DFT results

HSE06 predicts that neutral V_Ta (site 2 of 2) in rhombohedral TiTa2Nb3C3 in R3, #146 (relative to the pure elements, supercell of 36 atoms) (remark: doubtful: it includes the strain energy of another functional's geometry) has an energy of formation of 6.1 eV.
PET-OMat-S (machine-learned potential) predicts that orthorhombic SnPb3Se2Te2 in Fmm2, #42 has an ω_max(Γ) of the simulation cell of 117.9 cm⁻¹ and a mixing enthalpy with respect to Pmm2 Pb2SeTe and Pmm2 Sn2SeTe of 0.857 meV/atom.
SOGGA gives the (11-20) trigonal AuInSb surface in P3m1, #156 (t_film = 10.1 Å) a work function φ of 4.4 eV.
mBEEF gives cubic YGaF6 in Fm-3m, #225 a computed lowest direct band-gap energy E_dir of 7.352 eV.
PBEsol predicts that neutral Cr_Pt in tetragonal CrMn2Pt in P4/mmm, #123 (supercell size: 32 atoms) (remark: doubtful) has a density of electronic states g(E) within roughly 0.4 eV on either side of the Fermi level of 1.003 states/eV per atom, a spin polarization near EF of -27.95 %, a total spin magnetic moment of the cell of 13.71 μB and a largest on-site spin moment of 2.115 μB.
PBEsol gives a neutral Pt-on-Si antisite (5-fold site) in BaPtSi3 in I4mm (25-atom cell, from the pure elements) an energy of formation of -0.7 eV.
r2SCAN gives the (010) surface of Sc2Fe2CSn2 in C2/m (5.1 Å film) a mean distance to the closest neighbouring atom of 2.155 Å, a height difference between the highest and lowest nuclei in the film of 3.605 Å and a minimum atomic pair distance r_min of 1.776 Å.
PBEsol+DMFT predicts that trigonal Zr3Fe3NiGe2 in P31m, #157 has a maximum PM-phase persistent d-shell moment of 1.402 μB and a max. d-shell μ_inst of 2.211 μB.